{"compound": "Mn6Ru2Zn", "space_group": "I4/mmm", "method": "r2SCAN meta-GGA", "net magnetic moment μ [Bohr magnetons per atom]": 0.0}
{"compound": "Li3Sc3Nb2C4", "space_group": "R-3m", "method": "r2SCAN meta-GGA", "net magnetic moment μ [Bohr magnetons per atom]": 0.1}
{"compound": "Fe5Co2P", "space_group": "Cmcm", "method": "r2SCAN meta-GGA", "net magnetic moment μ [Bohr magnetons per atom]": 2.1}
{"compound": "scheelite LuNbO4", "space_group": "I4_1/a", "method": "GGA-PBE", "net magnetic moment μ [Bohr magnetons per atom]": 0.0}
{"compound": "(H3O)F", "space_group": "Pnma", "method": "r2SCAN+rVV10", "net magnetic moment μ [Bohr magnetons per atom]": 0.0}
{"compound": "LuThAu", "space_group": "Pnma", "method": "r2SCAN meta-GGA", "net magnetic moment μ [Bohr magnetons per atom]": 0.0}
{"compound": "Rb2Hg3Se4", "space_group": "Ibam", "method": "GGA-PBE", "net magnetic moment μ [Bohr magnetons per atom]": 0.0}
{"compound": "ScMoCl6", "space_group": "P2/m", "method": "r2SCAN+rVV10", "net magnetic moment μ [Bohr magnetons per atom]": 0.0}
{"compound": "LiYGa", "space_group": "P-62m", "method": "GGA-PBE", "net magnetic moment μ [Bohr magnetons per atom]": 0.0}
{"compound": "YRhIr2B2", "space_group": "Cmmm", "method": "r2SCAN meta-GGA", "net magnetic moment μ [Bohr magnetons per atom]": 0.0}
{"compound": "YPtSi3", "space_group": "Cmmm", "method": "r2SCAN meta-GGA", "net magnetic moment μ [Bohr magnetons per atom]": 0.0}
{"compound": "C2F", "space_group": "P-3m1", "method": "r2SCAN+rVV10", "net magnetic moment μ [Bohr magnetons per atom]": 0.0}
{"compound": "CsFeO2", "space_group": "I-42d", "method": "r2SCAN+U", "net magnetic moment μ [Bohr magnetons per atom]": 0.0}
{"compound": "Li4SnS4", "space_group": "I41/a", "method": "r2SCAN meta-GGA", "net magnetic moment μ [Bohr magnetons per atom]": 0.0}
{"compound": "CoMnGaO4", "space_group": "Imma", "method": "r2SCAN+U+rVV10", "net magnetic moment μ [Bohr magnetons per atom]": 0.0}
{"compound": "YCoH3", "space_group": "Cmcm", "method": "r2SCAN meta-GGA", "net magnetic moment μ [Bohr magnetons per atom]": 0.0}
{"compound": "RaZn2As2", "space_group": "I4/mmm", "method": "r2SCAN meta-GGA", "net magnetic moment μ [Bohr magnetons per atom]": 0.0}
{"compound": "open-framework Si (Si24)", "space_group": "Cmcm", "method": "r2SCAN+rVV10", "net magnetic moment μ [Bohr magnetons per atom]": 0.0}
{"compound": "HoRu2Si2", "space_group": "I4/mmm", "method": "r2SCAN meta-GGA", "remark": "4f moments left out", "net magnetic moment μ [Bohr magnetons per atom]": 0.0}
{"compound": "Mn3Rh4Sb3", "space_group": "P-3m1", "method": "r2SCAN+rVV10", "net magnetic moment μ [Bohr magnetons per atom]": 1.3}
{"compound": "VO", "space_group": "Pmmn", "method": "r2SCAN+rVV10", "net magnetic moment μ [Bohr magnetons per atom]": 0.0}
{"compound": "TlAgSe", "space_group": "Pnma", "method": "GGA-PBE", "net magnetic moment μ [Bohr magnetons per atom]": 0.0}
{"compound": "HoPt4", "space_group": "I4/m", "method": "r2SCAN meta-GGA", "remark": "4f moments left out", "net magnetic moment μ [Bohr magnetons per atom]": 0.0}
{"compound": "Ca4N5", "space_group": "Pbam", "method": "GGA-PBE", "net magnetic moment μ [Bohr magnetons per atom]": 0.0}
{"compound": "AgMn3CrSe5", "space_group": "R3m", "method": "r2SCAN meta-GGA", "remark": "the magnetic order is undecided", "net magnetic moment μ [Bohr magnetons per atom]": 0.8}
{"compound": "ThCuSi", "space_group": "P6_3/mmc", "method": "r2SCAN meta-GGA", "net magnetic moment μ [Bohr magnetons per atom]": 0.2}
{"compound": "LiBaFeTe3", "space_group": "Cmcm", "method": "r2SCAN meta-GGA", "net magnetic moment μ [Bohr magnetons per atom]": 0.0}
{"compound": "Ni3GeH", "space_group": "Pm-3m", "method": "r2SCAN meta-GGA", "remark": "the magnetic order is undecided", "net magnetic moment μ [Bohr magnetons per atom]": 0.0}
{"compound": "Mo3Ni3BP2", "space_group": "P-62m", "method": "r2SCAN meta-GGA", "net magnetic moment μ [Bohr magnetons per atom]": 0.0}
{"compound": "ErReSi", "space_group": "Cmcm", "method": "r2SCAN meta-GGA", "remark": "4f moments left out", "net magnetic moment μ [Bohr magnetons per atom]": 0.0}
{"compound": "Sc4Ir5In", "space_group": "P4/m", "method": "GGA-PBE", "net magnetic moment μ [Bohr magnetons per atom]": 0.0}
{"compound": "MnBe2", "space_group": "Fd-3m", "method": "GGA-PBE", "net magnetic moment μ [Bohr magnetons per atom]": 0.0}